* Ca3In2O6 [Pbam]: DFT (r2SCAN) magnetic moment 0.00 μB per atom
* rhombohedral Li4Sn3O8 [R-3m, #166]: DFT (r2SCAN) magnetic moment 0.00 μB per atom
* Y6CoBi2 [Imm2]: r2SCAN+rVV10 magnetic moment 0.42 μB per atom
* rock-salt CoO [Fm-3m, #225]: r2SCANh magnetic moment 0.00 μB per atom
* monoclinic TbAs3S6 [P21/m, #11]: r2SCAN+rVV10 (remark: 4f moments left out) magnetic moment 0.00 μB per atom
* hexagonal Ti2Nb2SiC3 [P63/mmc, #194]: DFT (r2SCAN) magnetic moment 0.00 μB per atom
* orthorhombic NdMg4Ga2 [Cmmm, #65]: DFT (r2SCAN) (remark: 4f moments left out) magnetic moment 0.00 μB per atom
* triclinic Cs3BaCu4(SO4)8 [P1, #1]: r2SCAN+U (remark: the magnetic order is undecided) magnetic moment 0.06 μB per atom
* Ta3S2 [Aem2]: r2SCAN-L magnetic moment 0.00 μB per atom
* Tl5Te3 [I4/mcm]: r2SCAN+rVV10 magnetic moment 0.00 μB per atom
* tetragonal ordered Hf0.75Ti0.25O2 [I-42m, #121]: hybrid DFT (HSE06) magnetic moment 0.00 μB per atom
* witherite (BaCO3) [Pnma, #62]: DFT (r2SCAN) magnetic moment 0.00 μB per atom
* triclinic Pb7ZnZr8O24 [P1, #1]: DFT (PBEsol) magnetic moment 0.00 μB per atom
* monoclinic Mg3In2S6 [C2/m, #12]: DFT (r2SCAN) magnetic moment 0.00 μB per atom
* Cr47MnC48 [P-62m]: DFT (r2SCAN) magnetic moment 0.00 μB per atom
* rhombohedral NaBiSe2 [R-3m, #166]: r2SCAN+rVV10 magnetic moment 0.00 μB per atom
* monoclinic La4AuI5 [C2/m, #12]: r2SCAN+rVV10 magnetic moment 0.00 μB per atom
* triclinic Mg24Al15SbN32 [P1, #1]: r2SCANh magnetic moment 0.00 μB per atom
* tetragonal Pd5CuAs [P4/mmm, #123]: DFT (r2SCAN) magnetic moment 0.00 μB per atom
* hexagonal V64AgAl31C32 [P-6m2, #187]: DFT (r2SCAN) magnetic moment 0.00 μB per atom
* orthorhombic CaZr3O [Cmcm, #63]: DFT (r2SCAN) (remark: the magnetic order is undecided) magnetic moment 0.06 μB per atom
* Sc4BSe3 [R-3m]: DFT (r2SCAN) magnetic moment 0.00 μB per atom
* orthorhombic LaAsS [Pnma, #62]: r2SCAN+rVV10 magnetic moment 0.00 μB per atom
* triclinic Sr4Hf3TiO12 [P-1, #2]: DFT (r2SCAN) magnetic moment 0.00 μB per atom